Computed values

Task: estimate the a mean-field microkinetic model on RPBE//rev-vdW-DF2 (worse than guessing on published processes) result for thermal ALD of Ir on Ir(111) from IrF6, then (CH3)3CNH2 (doses: 10 Pa for 2 s then 100 Pa for 10 s, with 5 s purges) (remark: this model missed its lab check; etching; that may be false, as this functional puts deposition too far uphill; etching may be this functional's error).
Answer: net growth per cycle of iridium at a deposition temperature of 400 °C -3.8 atoms/nm²

Task: estimate the a mean-field microkinetic model on optB88-vdW//rev-vdW-DF2 (worse than guessing on published processes) result for IrSi thermal ALD (Ir(CH2CHCH2)(CO)3 → SiH4 pulse sequence) on IrSi(011) (Si-terminated, b < a < c) (doses: 10 Pa for 2 s then 100 Pa for 10 s, with 5 s purges) (remark: this model missed its lab check; growth from the precursor alone may be false; the model has no sink for the precursor's carbon, so any that stays limits growth; self-limited growth, off the film's composition, with solid SiC favoured).
Answer: net growth per cycle of iridium at a deposition temperature of 200 °C 0.29 atoms/nm² and net growth per cycle of silicon at a deposition temperature of 200 °C 0.48 atoms/nm²